Calculated properties

Within r2SCAN on r2SCAN+rVV10 geometries, reacted InMe3 (split into CH3In (on Ru) and 2 × CH3 (on Ru)) on Ru(0001), with a quarter layer of O in hcp hollows (2×2) (coverage 0.99 per nm²) (remark: other products may be lower) is found to have a work function after adsorption of 4.53 eV.

Within r2SCAN on r2SCAN+rVV10 geometries, the adsorbed product of the step H2O → OH* + H* (H2O dissociates at a bond to H) on Mo(110)-(2×1) with 0.5 ML of O in threefold hollow sites (adsorption density 0.89 nm⁻²) (remark: the product may have lower forms) is found to have a work function after adsorption of 4.84 eV.